Computed values

With rev-vdW-DF2//r2SCAN+rVV10, we obtain for tricarbonyl(trimethylenemethane)ruthenium adsorbed on a full inhibitor layer of benzoic acid (bound by PhCOOH → C7H5O2* + ½ H2; 1.9 per nm²), less one molecule per cell, on clean (0001) surface of ruthenium (1.57 nm² surface unit cell) (remark: not checked against measurements) an E_ads of the molecule (negative = bound) of -3.36 eV. Calculations on bis(ethylcyclopentadienyl)ruthenium adsorbed on a full inhibitor layer of phenol (bound by phenol + OH* → C6H5O* + H2O; 4.1 per nm²), less one molecule per cell, on amorphous SiO2 with 4.1 OH per nm² (1.45 nm² cell) with optB88-vdW//r2SCAN+rVV10 (remark: not checked against measurements; one patch of a glass that a learned potential made; the slab has a lower form) yield an E_ads of the molecule (negative = bound) of -1.13 eV. With rev-vdW-DF2//r2SCAN+rVV10, we obtain for (1-ethyl-1,4-cyclohexadiene)(ethylbenzene)ruthenium adsorbed on clean (111) surface of copper (1.48 nm² surface unit cell) (remark: this method missed its lab check on desorption) an E_ads of the molecule (negative = bound) of -0.93 eV. Calculations on H2 adsorbed on a full inhibitor layer of N,N-dimethylaniline (bound by PhNMe2 → C8H10N* + ½ H2; 2.2 per nm²) on clean TiN(100) (1.78 nm² surface unit cell) with r2SCAN+rVV10 (remark: this method missed its lab check on layers' densities and losses) yield an E_ads of the molecule (negative = bound) of -0.08 eV. With r2SCAN+rVV10, we obtain for bis(cyclopentadienyl)dihydridomolybdenum adsorbed on a full inhibitor layer of butanethiol (bound by BuSH → C4H9S* + ½ H2; 6.1 per nm²) on clean (110) surface of tungsten (1.48 nm² surface unit cell) (remark: not checked against measurements) an E_ads of the molecule (negative = bound) of -0.36 eV. With ωB97M-V//r2SCAN+rVV10, we obtain for HfCl4 adsorbed on a full inhibitor layer of FC6H4NH2 (bound by FC6H4NH2 + OH* → C6H5NF* + H2O; 3.3 per nm²) on amorphous HfO2 with 6.7 OH per nm² (1.19 nm² cell) (remark: not checked against measurements; it binds more strongly between the inhibitors; one patch of a glass that a learned potential made) an E_ads of the molecule (negative = bound) of -0.84 eV.